First-principles data

With r2SCAN+rVV10, we obtain for C30H22N2O2S4 in P-1 a N quadrupolar coupling magnitude of 3.12 MHz and a highest N NQR frequency of 2.36 MHz.
With r2SCAN, we obtain for monoclinic RbGdTe2O8 in C2/c a splitting between the top valence band and the next same-spin band of 0.02 eV.